| formula | case | theory | remark | result |
|---|---|---|---|---|
| Fe-doped tetragonal (P42/nmc) HfO2 with Fe on 18.8% of cation sites and compensating vacancies on 4.69% of O sites | no applied stress, one SQS realization with cell contents Hf26Fe6O61 | r2SCAN+rVV10 | the tetragonal cell is distorted, and is tetragonal only on average | effective coordination number (ECN) of Fe 4.8; average bond distance of Fe to its bonded neighbors 1.975 Å; effective coordination number (ECN) of Hf 6.7; average bond distance of Hf to its bonded neighbors 2.129 Å; effective coordination number (ECN) of O 3.3; average bond distance of O to its bonded neighbors 2.102 Å |
| antipolar orthorhombic (Pbca) Hf0.5Zr0.5O2 with Fe on 12.5% of the cation sites and compensating vacancies on 3.12% of the O sites | stress-free, one quasi-random Hf14Zr14Fe4O62 cell | r2SCAN+rVV10 | - | effective coordination number (ECN) of Fe 5.4; average bond distance of Fe to its bonded neighbors 2.036 Å; effective coordination number (ECN) of Hf 6.6; average bond distance of Hf to its bonded neighbors 2.118 Å; effective coordination number (ECN) of Zr 6.7; average bond distance of Zr to its bonded neighbors 2.144 Å |